r²SCAN+rVV10 run on bare TiN(100) surface, reaction Mo(cht)(CO)3 → C10H7MoO3* + H* (by C-H scission, on the surface's metal atoms; Mo(cht)(CO)3 = tricarbonyl(cycloheptatriene)molybdenum) at a full inhibitor layer of acetylacetone (enol) (bound by Hacac → C5H7O2* + ½ H2; 3.4 per nm²), surface cell area 1.78 nm² (remark: not checked against measurements; from a constrained structure, not a true saddle) finished: ETS relative to the separated reactants = 4.30 eV, ΔETS = ETS(with inhibitor) − ETS(without inhibitor), best site on each surface = 5.02 eV
optB88-vdW//r²SCAN+rVV10 run on amorphous SiO₂ with 4.1 OH per 100 Å² of surface, bis(cyclopentadienyl)nickel adsorbed on a full inhibitor layer of (dimethylamino)trimethylsilane (bound by SiMe3(NMe2) + H* → SiC3H9* + C2H7N; 2.8 per nm²), surface cell area 1.45 nm² (remark: not checked against measurements; one patch of a glass that a learned potential made; the slab has a lower form) finished: energy of molecular adsorption, with negative values meaning bound = -0.75 eV
transition-state theory on rev-vdW-DF2//r²SCAN+rVV10 run on bare W(110), reaction CH3O3S* → CH3O2S* + O* at a full inhibitor layer of methanesulfonic acid (bound by MeSO3H → CH3SO3* + ½ H2; 6.1 per nm²), 1.48 nm² cell (remark: r2SCAN+rVV10 missed its lab check on layers' densities and losses; the products may lie far above their lowest places; with estimated vibrations) finished: log10 of the reverse rate constant in s⁻¹ at 250 °C = -7.9
HSE06-D3(BJ)//r²SCAN+rVV10 run on hydroxylated monoclinic HfO2(-111), with 2.3 terminal OH and 2.3 bridging OH per nm², reaction O-[C3H9Si]* + Ru(EtCp)2 → O-Ru(EtCp)* + [C3H9Si]EtCp (Ru(EtCp)2 = bis(ethylcyclopentadienyl)ruthenium) at a full inhibitor layer of (dimethylamino)trimethylsilane (bound by SiMe3(NMe2) + H* → SiC3H9* + C2H7N; 3.1 per nm²), less one molecule per cell,, 1.31 nm² cell (remark: not checked against measurements; from a constrained structure, not a true saddle; the reference layer relaxed to a lower form) finished: ETS relative to the separated reactants = 3.96 eV, surface reaction barrier starting from the adsorbed state = 4.76 eV